Simulation summary

Q: What does r2SCAN+rVV10 give for polar orthorhombic (Pca21) Hf0.5Zr0.5O2 with Ga on 6.25% of the cation sites and compensating vacancies on 1.56% of the O sites ((001) film at 0% biaxial strain, one quasi-random Hf15Zr15Ga2O63 cell, uniform polarization reversal with the polar and spacer layers swapping roles) (remark: not checked against measurements)?
A: The energy barrier for polarization reversal is 41.8 meV per formula unit, the total energy change on polarization reversal with the dopant configuration frozen is 21.4 meV per formula unit and the c-axis spontaneous polarization, half the polarization change on switching is 45.3 μC cm⁻².

Q: What does DFT (PBEsol) give for wurtzite GaN co-doped with Sr (25% of cation sites) and Sn (25% of cation sites) (cell relaxed to zero stress, single Ga24Sr12Sn12N48 SQS, all units switched together via the layered hexagonal phase) (remark: not checked against measurements; a structure has almost no gap, so the k-mesh may be too coarse; an electronic state is unsure)?
A: The energy barrier for polarization reversal is 255.0 meV per formula unit and the total energy change on polarization reversal with the dopant configuration frozen is -4.4 meV per formula unit.